RuTaO5 (C2) by r2SCAN+rVV10 -> net magnetic moment 0.00 μB/atom
O10 Rh3 V2 (P2_1/c) by r2SCAN meta-GGA (remark: the magnetic order is undecided) -> net magnetic moment 0.04 μB/atom
As1 S5 Y1 Zr1 (Pna2_1) by r2SCAN+rVV10 -> net magnetic moment 0.00 μB/atom
Ge2 Se4 Ta1 (P-6m2) by r2SCAN+rVV10 -> net magnetic moment 0.00 μB/atom
In1 Mo3 N5 (Pmm2) by r2SCAN meta-GGA -> net magnetic moment 0.00 μB/atom
Ti2 V1 Zn1 (P4_2/mmc) by r2SCAN meta-GGA -> net magnetic moment 0.00 μB/atom
Zr2TaN3 (P63/mmc) by r2SCAN meta-GGA -> net magnetic moment 0.00 μB/atom
Cr1 F5 O1 Tc1 (Pc) by r2SCAN+U -> net magnetic moment 0.00 μB/atom
CoVWN4 (P3m1) by r2SCAN meta-GGA (remark: the magnetic order is undecided) -> net magnetic moment 0.02 μB/atom
Cr6 S7 Se2 (Cc) by r2SCAN+rVV10 -> net magnetic moment 1.20 μB/atom
Ir2 Pt1 Zr1 (P4/mmm) by r2SCAN meta-GGA -> net magnetic moment 0.00 μB/atom
CdZnS2 (Pmc21) by HSE06 hybrid DFT -> net magnetic moment 0.00 μB/atom